Compound  System  Method  Remark  Result
reaction Ru(CH2CHCHCH2)(PhEt)* + O* → Ru(PhEt)* + CH2CHCHCH2O* on Ru(0001)  PhEt: ethylbenzene  r²SCAN+rVV10//rev-vdW-DF2  this method puts whole depositions too far uphill  energy change of the surface reaction, each species adsorbed on its own 0.26 eV
bond-breaking step that turns adsorbed Al(C2H5)3Cl into adsorbed Al(C2H5)3 plus chlorine adatom on Al/Co-terminated CoAl(110)  -  rev-vdW-DF2  this method puts whole depositions too far uphill  energy change of the surface reaction, each species adsorbed on its own -0.39 eV
amorphous SiO2 film surface with an areal OH density of 4.1/nm²  reaction C4H12NOSi* + H* → C4H13NOSi at a full inhibitor layer of bis(dimethylamino)dimethylsilane (bound by SiMe2(NMe2)2 + H* → SiC4H12N* + C2H7N; 2.1 per nm²), slab cell with a surface area of 1.45 nm²  rev-vdW-DF2//r²SCAN+rVV10  r2SCAN+rVV10 missed its lab check on layers' densities and losses; one patch of a glass that a learned potential made; the adsorbed product is no minimum; the slab has a lower form  ΔE_rxn to the adsorbed products 1.65 eV; reaction energy for desorption of the gaseous product 0.49 eV
bare W(110) slab  reaction [C2H5O]* + HfI4 → I* + [C2H5O]HfI3 at a full inhibitor layer of ethanol (bound by EtOH → C2H5O* + ½ H2; 6.7 per nm²), less one molecule per cell,, slab cell with a surface area of 1.48 nm²  rev-vdW-DF2//r²SCAN+rVV10  not checked against measurements; the reference layer relaxed to a lower form  E(adsorbed products) − E(separated reactants) -1.56 eV